DFT results

ZrAu2Zn (space group Fm-3m) by PBEsol -> net magnetic moment μ 0.00 μB/atom
rhombohedral B1 P1 Th2 (space group R-3m, no. 166) by r²SCAN -> calculated bandgap 0.00 eV
Ta2BS2 (space group P-3m1), wavelength: 633, thickness: 10 by PBE -> minimum plasma energy over polarizations 0.43 eV, reflectance (633 nm) 25 %, −Re(ε)/Im(ε) at a wavelength of 633 nm 0.00, CIE L* 61, CIELAB a* -3, b* component in CIE L*a*b* color space -5
KAsH2 (space group Cm) by r2SCAN+rVV10 -> calculated minimum direct energy gap 2.34 eV